First-principles data

We ran PBEsol on Ti3RuPd4 (P4/mmm) and found that its V/N is 15 Å³ per atom.

When neutral antisite Ge on the Sn sublattice (GeSn) (site 3 of 3) in SnGeTe₂ (C2, no. 5) (36-atom simulation cell) is calculated with PBE0, the calculated largest energy gap near the Fermi level is 1.305 eV and the calculated electronic gap between occupied and empty levels is 1.305 eV.

When Ag₂Sc₂Sr₂Te₃Se₃ (Amm2, no. 38) is calculated with PET-OMat-S+D3(BJ) (machine-learned potential), the heat of formation is -1.3 eV per atom.

When the (001) HgK₂Cl₄ surface (C2/m, no. 12) (thickness t = 6.9 Å) is calculated with LDA, the calculated bandgap energy is 3.0 eV.

When the (100) InPt₂Np₂ surface (P4/mbm, no. 127) (thickness t = 11.4 Å) is calculated with LDA, the work function is 3.5 eV.

We ran r²SCAN+rVV10 on Be substituting for As (6-fold site) in α-As2Te3 (C2/m) (12.5% Be) and found that its lattice parameter a is 14.28 Å, its lattice constant b is 4.009 Å, its lattice constant c is 9.914 Å, its average distance from the dopant site to its 6 nearest neighbors is 2.842 Å and its per-atom volume change ΔV/V0 is -3.060 %.

When PtTa₂ (I4/mmm, no. 139) is calculated with WC, the density of states N(E) averaged over approximately EF ± 0.2 eV is 0.971 states/eV per atom and the ⟨vF⟩ is 3.893 10⁵ m/s.

When the (001) Pt₂Ta surface (Pnma, no. 62) (thickness t = 12.8 Å) is calculated with SevenNet-0 (machine-learned potential), the E_surf is 1.5 J m-2.

When the (100) Ge₂C surface (I4̄m2, no. 119) (thickness t = 5.2 Å) is calculated with r²SCAN, the nearest-neighbor distance averaged over all atoms is 2.055 Å, the film thickness t from the outermost nuclear positions is 4.780 Å and the minimum interatomic distance is 1.929 Å.

We ran r²SCAN on the (100) Cd₄MgSe₅ surface (I4̄, no. 82) (thickness t = 14.4 Å) and found that its E_surf is 0.7 J m-2.

We ran HSE06+D3(BJ) on Sc₂MgBr₆ (C2/m, no. 12) and found that its calculated bandgap energy is 0.0 eV.

When γ′-AlNi₃ is calculated with LDA, the net spin moment is 0.1 Bohr magnetons per atom. When AlNi3 (Pm-3m) is measured, the saturation moment per atom is 0.0563 μB (magnetization measurement).

When SnRh₄Sc₅ (P4/mmm, no. 123) is calculated with PET-OMAD-S (machine-learned potential), the V/N is 17 Å³ per atom.

We ran r²SCAN on a neutral Cu-site vacancy (VCu) in GaZnCu₂Te₄ (I4̄2m, no. 121) (32 atoms per supercell, pure elements as reference) and found that its E_form is 0.9 eV.

When Ir₄Sc₂Mg₂B (I4/mmm, no. 139) is calculated with HSE06, the density of states N(E) averaged over approximately EF ± 0.2 eV is 0.176 states/eV per atom.

When neutral interstitial In (Inᵢ) in In₂AgAu₉ (P4/mmm, no. 123) (24 atoms per supercell, pure elements as reference) is calculated with r²SCAN, the E_form is 3.4 eV.

We ran rVV10 on a 2D sheet of NpSeO₅ (P2₁/m, no. 11) (thickness 1 layer) and found that its largest local magnetic moment (spin contribution) is 0.787 Bohr magnetons.

When a neutral Si vacancy (site 1 of 6) in SnSi3C (R3m) (40-atom cell, from the pure elements) is calculated with LDA (remark: doubtful: it includes the strain energy of another functional's geometry), the E_form is 1.8 eV.

We ran r²SCAN on the (11-20) surface of Zr2Zn2GaAl (P-6m2) (4.3 Å film) and found that its nearest-neighbor distance averaged over all atoms is 2.773 Å, its film thickness t from the outermost nuclear positions is 2.691 Å and its minimum interatomic distance is 2.757 Å.

When the (100) CoSrSi surface (P4/nmm, no. 129) (thickness t = 5.8 Å) is calculated with r²SCAN, the density of states N(E) averaged over approximately EF ± 0.2 eV is 0.734 states/eV per atom.

When neutral antisite In on the Au sublattice (InAu) (next to 4 Ag and 4 In) in In₄Ag₂Au₃ (P3m1, no. 156) (36 atoms per supercell, pure elements as reference) is calculated with PBEsol, the E_form is 0.4 eV.

We ran SevenNet-l3i5 (machine-learned potential) on the (111) SnCu₃ surface (Pm3̄m, no. 221) (thickness t = 4.4 Å) and found that its E_surf is 0.7 J m-2.

When Br substituting for Te (BrTe) (site 2 of 4) in ZnCd₄STe₄ (Cm, no. 8) (site fraction 1/12) is calculated with HSE06 (remark: doubtful), the substitution energy is 0.8 eV.

We ran r²SCAN on Ga substituting for Al (GaAl) (site 2 of 5) in Al₉NbTi₂ (C2/m, no. 12) (site fraction 1/27) and found that its density of states N(E) averaged over approximately EF ± 0.4 eV is 0.329 states/eV per atom.